rev-vdW-DF2 gives the reaction Rh(C2H4)2(acac)* → Rh(C2H4)2* + acac* on Rh(111) precovered with 10.2 H per nm² (1.57 nm² cell, acac: acetylacetonate) (remark: this method missed its lab check on clean surfaces' barriers) a forward activation barrier from the adsorbed reactant of 0.50 eV and a change in apparent activation energy relative to the clean surface, both measured from the gas phase of 0.40 eV.
RPBE//rev-vdW-DF2 gives SiCl₄* dissociation to SiCl₃* + Cl* over Si-precovered, Si-terminated tetragonal WSi₂(112) (14.5 adatoms/nm²) (1.24 nm² of surface per periodic cell) (remark: an adsorbed state may be short-lived; the search may have missed a lower arrangement of the layer; the saddle is mainly another motion than the bond's breaking; the reactant is unbound in this method, so this means little) a forward activation barrier from the adsorbed reactant of 0.66 eV.
optB88-vdW//rev-vdW-DF2 gives the reaction of adsorbed Hf(NH₃)Br₄ to give adsorbed Hf(HBr)(NH₂)Br₃ on a slab of HfN(100) terminated by Hf/N (remark: the same calculation in rev-vdW-DF2 missed its lab check) a forward activation barrier from the adsorbed reactant of 1.63 eV.
rev-vdW-DF2 gives the reaction SiCH3* → CH3* + Si* on Mo/Si-terminated tetragonal MoSi2(110) (remark: this method missed its lab check) a forward activation barrier from the adsorbed reactant of 1.05 eV.
optB88-vdW//rev-vdW-DF2 predicts that the reaction HI* → H* + I* on Ir(111) precovered with 1.9 (MeCp) per nm² (1.61 nm² of surface per periodic cell) (remark: the same calculation in rev-vdW-DF2 missed its lab check on clean surfaces' barriers; the saddle is mainly another motion than the bond's breaking) has a forward activation barrier from the adsorbed reactant of 0.22 eV and a reverse barrier height, Eb,rev, from products at infinite separation on the surface of 1.90 eV.
r2SCAN+rVV10//rev-vdW-DF2 predicts that the reaction Cu(CH3)* → Cu* + CH3* on Al/Cu-terminated θ-CuAl2(101) (remark: the same calculation in rev-vdW-DF2 missed its lab check) has a forward activation barrier from the adsorbed reactant of 0.07 eV.
rev-vdW-DF2 gives the reaction CH3CO* → CH3C* + O* on Al-terminated NiAl(100) (remark: this method missed its lab check) a forward activation barrier from the adsorbed reactant of 0.37 eV.
optB88-vdW//rev-vdW-DF2 predicts that the surface reaction HI_ad → H_ad + I_ad on Ru(0001) in the presence of 11.8 preadsorbed O per nm² (1.02 nm² of surface per periodic cell) (remark: the same calculation in rev-vdW-DF2 missed its lab check on clean surfaces' barriers; the saddle is mainly another motion than the bond's breaking) has a forward activation barrier from the adsorbed reactant of 0.24 eV and a reverse barrier height, Eb,rev, from products at infinite separation on the surface of 0.90 eV.
r2SCAN+rVV10//rev-vdW-DF2 gives the reaction AlH(CH3)2* → Al(CH3)2* + H* on Al-terminated γ-TiAl(110) precovered with 7.3 Br per nm² (1.37 nm² of surface per periodic cell) (remark: the same calculation in rev-vdW-DF2 missed its lab check on clean surfaces' barriers; the surface itself rearranges; the layer has a lower arrangement that the search missed; the barrier may be too high, as the path starts above the reactants' lowest state; the saddle has no imaginary mode on a rigid slab; may include a further rebuilding of the surface; the slab's lower magnetic state isn't used) a forward activation barrier from the adsorbed reactant of 0.99 eV.
rev-vdW-DF2 gives the dissociation of adsorbed CHCHN into adsorbed HCN and CH on Ni/Si-terminated NiSi(010) (lattice parameters b < a < c) (remark: this method missed its lab check; the barrier may be too low, as DFT didn't follow the whole path) a forward activation barrier from the adsorbed reactant of 1.29 eV.
RPBE//rev-vdW-DF2 gives the reaction Al(N(CH3)2)3* → Al(N(CH3)2)2* + N(CH3)2* on Al-terminated RuAl(100) precovered with 1.9 acac per nm² (1.61 nm² cell, acac: acetylacetonate) (remark: the barrier may be far too high, as the path may not begin at the reactant's lowest pose; the layer rearranges into a higher form than its reference, and a lower one may exist; the reactant is unbound in this method, so this means little) a forward activation barrier from the adsorbed reactant of 0.52 eV.
rev-vdW-DF2 predicts that AlH(N(CH₃)₃)* → AlH* + N(CH₃)₃* on the Al-terminated Ni₂Al₃(101̄1) surface (remark: this method missed its lab check) has a forward activation barrier from the adsorbed reactant of 0.68 eV.
RPBE//rev-vdW-DF2 predicts that the decomposition of surface-bound CH₃CH₂I to surface-bound C₂H₅ and I on Mo(110) already carrying 5.3 I adatoms per nm² (1.12 nm² of surface per periodic cell) (remark: the reactant is unbound in this method, so this means little) has a forward activation barrier from the adsorbed reactant of 0.99 eV.
rev-vdW-DF2 gives the elementary step CoH(PF₃)₄* → Co(PF₃)₄* + H* on the Si termination of CoSi₂(111) at 4.7 nm⁻² I precoverage (1.49 nm² of surface per periodic cell) (remark: this method missed its lab check on clean surfaces' barriers) a forward activation barrier from the adsorbed reactant of 0.76 eV, an apparent activation energy relative to the gas-phase reactant of 0.28 eV and a change in apparent activation energy relative to the clean surface, both measured from the gas phase of -0.05 eV.
r2SCAN+rVV10//rev-vdW-DF2 predicts that Cl elimination from SiCl₃OC(CH₃)(CHC(CH₃)(O))* on Sc/Si-terminated ScSi(010), lattice axes ordered c < a < b, yielding SiCl₂OC(CH₃)(CHC(CH₃)(O))* + Cl* (remark: the same calculation in rev-vdW-DF2 missed its lab check; a lower, chelated state may have been missed; it probably has a faster way to split) has a forward activation barrier from the adsorbed reactant of 0.25 eV.
optB88-vdW//rev-vdW-DF2 gives the elementary step MoCl₄* → MoCl₃* + Cl* on the Si termination of Mo₃Si(110) at 14.8 nm⁻² H precoverage (1.35 nm² of surface per periodic cell) (remark: the same calculation in rev-vdW-DF2 missed its lab check on clean surfaces' barriers; an adsorbed state may be short-lived; the saddle has no imaginary mode on a rigid slab; the layer rearranges into a higher form than its reference, and a lower one may exist) a forward activation barrier from the adsorbed reactant of 0.58 eV.
rev-vdW-DF2 predicts that the reaction AlH(CH3)2Cl* → Al(CH3)2Cl* + H* on Al-terminated Al3Ta(110) (remark: this method missed its lab check) has a forward activation barrier from the adsorbed reactant of 0.38 eV.
optB88-vdW//rev-vdW-DF2 predicts that the reaction AlH(CH3)2* → AlH(CH3)* + CH3* on Al/Sc-terminated Al3Sc(111) precovered with 8.6 CH3 per nm² (1.16 nm² cell) (remark: the same calculation in rev-vdW-DF2 missed its lab check on clean surfaces' barriers) has a forward activation barrier from the adsorbed reactant of 1.65 eV and an apparent activation energy relative to the gas-phase reactant of 0.93 eV.
optB88-vdW//rev-vdW-DF2 predicts that the reaction cyclo[CCCHCHCHCH]* → cyclo[CCCCHCHCH]* + H* on Si/Ti-terminated Ti5Si3(0001) (remark: the same calculation in rev-vdW-DF2 missed its lab check; the program warned about an electronic state) has a forward activation barrier from the adsorbed reactant of 1.33 eV.
r2SCAN+rVV10//rev-vdW-DF2 predicts that the elementary step CH₂CH₂I* + * → CH₂CHI* + H* on Pt(111) (remark: the same calculation in rev-vdW-DF2 missed its lab check) has a forward activation barrier from the adsorbed reactant of 0.94 eV.
RPBE//rev-vdW-DF2 gives dissociation of adsorbed Al(C₂H₅)Br₂ into Al(C₂H₅)Br* and Br* on Al-terminated ZrAl₃(110) (D0₂₃ structure) a forward activation barrier from the adsorbed reactant of 0.02 eV and an apparent activation energy relative to the gas-phase reactant of -1.07 eV.
r2SCAN+rVV10//rev-vdW-DF2 gives AlH₃Cl* → AlH₂Cl* + H* on Al/Cu-terminated η2-CuAl(001) (axes b < c < a) (remark: the same calculation in rev-vdW-DF2 missed its lab check) a forward activation barrier from the adsorbed reactant of 0.62 eV.
optB88-vdW//rev-vdW-DF2 gives the surface reaction SiFI₂_ads → SiFI_ads + I_ads on C54-type TiSi₂(131) terminated by both Si and Ti atoms (axis convention a < b < c) (remark: the same calculation in rev-vdW-DF2 missed its lab check) a forward activation barrier from the adsorbed reactant of 0.04 eV.